Simulation summary

1. Langmuir–Hinshelwood step cyclo[CCCHCHCHCH](a) + O(a) → cyclo[CCCCHCHCH](a) + OH(a) over Rh(211): harmonic transition-state theory on rev-vdW-DF2 (remark: this method missed its lab check on barriers) log10 of the site-normalized forward rate constant in s⁻¹ at unit coverages, 200 °C -2.4, log10 of the site-normalized forward rate constant in s⁻¹ at unit coverages, 300 °C 0.4, log10 of the site-normalized forward rate constant in s⁻¹ at unit coverages, 400 °C 2.4, base-10 logarithm of the per-site reverse rate constant in s⁻¹ at 300 °C and unit coverages 1.2
2. reaction ScBr* → Sc* + Br* on Al/Sc-terminated Al3Sc(111) precovered with 12.1 N per nm², slab area 1.16 × 10⁻¹⁴ cm² per cell: harmonic transition-state theory on r2SCAN+rVV10//rev-vdW-DF2 (remark: the same calculation in rev-vdW-DF2 missed its lab check on clean surfaces' barriers; the surface itself rearranges; the layer rearranges into a higher form than its reference, and a lower one may exist; the layer has a lower arrangement that the search missed; the barrier may be too high, as the path starts above the reactants' lowest state; the saddle has no imaginary mode on a rigid slab; may include a further rebuilding of the surface) log₁₀ of the forward rate constant kf (s⁻¹) at 200 °C 2.9, log₁₀ of the forward rate constant kf (s⁻¹) at 300 °C 4.5, log₁₀ of the forward rate constant kf (s⁻¹) at 400 °C 5.7
3. the reaction CH3N(CH3)CH2CHN(CH3)CH3* → CH3N(CH3)CHCHN(CH3)CH3* + H* on Co(0001): harmonic transition-state theory on RPBE//rev-vdW-DF2 log₁₀ of the forward rate constant kf (s⁻¹) at 200 °C 7.7, log₁₀ of the forward rate constant kf (s⁻¹) at 300 °C 8.6, log₁₀ of the forward rate constant kf (s⁻¹) at 400 °C 9.3, base-10 logarithm of the per-site reverse rate constant in s⁻¹ at 300 °C and unit coverages 6.7
4. CH3C(C)CHC(C)C* dissociation into CH3C(C)CHCC* and C* on Ru(0001): harmonic transition-state theory on rev-vdW-DF2 (remark: this method missed its lab check on barriers) log₁₀ of the forward rate constant kf (s⁻¹) at 200 °C 4.0, log₁₀ of the forward rate constant kf (s⁻¹) at 300 °C 5.7, log₁₀ of the forward rate constant kf (s⁻¹) at 400 °C 6.9, base-10 logarithm of the per-site reverse rate constant in s⁻¹ at 300 °C and unit coverages 2.8
5. CH3CHCH2(a) → CH3CCH2(a) + H(a) on RhAl(110)-Al/Rh: harmonic transition-state theory on RPBE//rev-vdW-DF2 log₁₀ of the forward rate constant kf (s⁻¹) at 200 °C 3.6, log₁₀ of the forward rate constant kf (s⁻¹) at 300 °C 5.2, log₁₀ of the forward rate constant kf (s⁻¹) at 400 °C 6.3, base-10 logarithm of the per-site reverse rate constant in s⁻¹ at 300 °C and unit coverages 8.9, log₁₀ of the surface reaction probability per collision from the gas phase at 300 °C -10.7
6. reaction Ni(dmap)2* → Ni(dmap)* + dmap* on Ni(111), dmap: 1-dimethylamino-2-propoxide: harmonic transition-state theory on r2SCAN+rVV10//rev-vdW-DF2 (remark: the same calculation in rev-vdW-DF2 missed its lab check on barriers; DFT didn't follow the whole path) log₁₀ of the forward rate constant kf (s⁻¹) at 200 °C 5.4, log₁₀ of the forward rate constant kf (s⁻¹) at 300 °C 6.7, log₁₀ of the forward rate constant kf (s⁻¹) at 400 °C 7.7, base-10 logarithm of the per-site reverse rate constant in s⁻¹ at 300 °C and unit coverages 1.8, log₁₀ of the surface reaction probability per collision from the gas phase at 300 °C 0.0
7. conversion of Ta(NH3)Br3* to Ta(HBr)(NH2)Br2* on N-terminated ε-TaN(10-11): harmonic transition-state theory on rev-vdW-DF2 (remark: this method missed its lab check on barriers; only an estimate, as no saddle converged) log₁₀ of the forward rate constant kf (s⁻¹) at 200 °C -6.2, log₁₀ of the forward rate constant kf (s⁻¹) at 300 °C -2.9, log₁₀ of the forward rate constant kf (s⁻¹) at 400 °C -0.7, log10 of the reverse rate coefficient in s⁻¹ at 300 °C 9.3
8. CH2CHC(a) → CHCHC(a) + H(a) on the Si-terminated (111) face of TiSi2, Strukturbericht C54: harmonic transition-state theory on r2SCAN+rVV10//rev-vdW-DF2 (remark: the same calculation in rev-vdW-DF2 missed its lab check on barriers) log₁₀ of the forward rate constant kf (s⁻¹) at 200 °C 4.7, log₁₀ of the forward rate constant kf (s⁻¹) at 300 °C 6.2, log₁₀ of the forward rate constant kf (s⁻¹) at 400 °C 7.2, base-10 logarithm of the per-site reverse rate constant in s⁻¹ at 300 °C and unit coverages 5.2
9. reaction Hacac* → acac* + H* on Si-terminated MnP-type RhSi(011) (axes b < a < c), Hacac: acetylacetone (enol), acac: acetylacetonate: harmonic transition-state theory on RPBE//rev-vdW-DF2 (remark: the barrier may be too low, as DFT didn't follow the whole path) log₁₀ of the forward rate constant kf (s⁻¹) at 200 °C 8.4, log₁₀ of the forward rate constant kf (s⁻¹) at 300 °C 9.1, log₁₀ of the forward rate constant kf (s⁻¹) at 400 °C 9.6, base-10 logarithm of the per-site reverse rate constant in s⁻¹ at 300 °C and unit coverages 8.2, log₁₀ of the surface reaction probability per collision from the gas phase at 300 °C -8.8
10. the reaction Ni(CO)4* → Ni(CO)3* + CO* on Al/Ni-terminated NiAl(110) precovered with 4.3 CO per nm², 0.94 nm² cell: harmonic transition-state theory on RPBE//rev-vdW-DF2 (remark: an adsorbed state may be short-lived; it may split as it lands; may be too fast, as any rise to the separated fragments isn't counted; the reactant is unbound in this method, so this means little) log₁₀ of the forward rate constant kf (s⁻¹) at 200 °C 12.0, log₁₀ of the forward rate constant kf (s⁻¹) at 300 °C 12.1, log₁₀ of the forward rate constant kf (s⁻¹) at 400 °C 12.3
11. WOCl* → WO* + Cl* on the Si-terminated tetragonal WSi2(112) surface: harmonic transition-state theory on optB88-vdW//rev-vdW-DF2 (remark: the same calculation in rev-vdW-DF2 missed its lab check on barriers) log₁₀ of the forward rate constant kf (s⁻¹) at 200 °C 6.4, log₁₀ of the forward rate constant kf (s⁻¹) at 300 °C 7.4, log₁₀ of the forward rate constant kf (s⁻¹) at 400 °C 8.1, base-10 logarithm of the per-site reverse rate constant in s⁻¹ at 300 °C and unit coverages 7.7
12. reaction SiBr2I* → SiBr2* + I* on Si-terminated ZrSi2(021) (axes c < a < b): harmonic transition-state theory on optB88-vdW//rev-vdW-DF2 (remark: the same calculation in rev-vdW-DF2 missed its lab check on barriers) log₁₀ of the forward rate constant kf (s⁻¹) at 200 °C 12.2, log₁₀ of the forward rate constant kf (s⁻¹) at 300 °C 12.2, log₁₀ of the forward rate constant kf (s⁻¹) at 400 °C 12.2, base-10 logarithm of the per-site reverse rate constant in s⁻¹ at 300 °C and unit coverages 4.7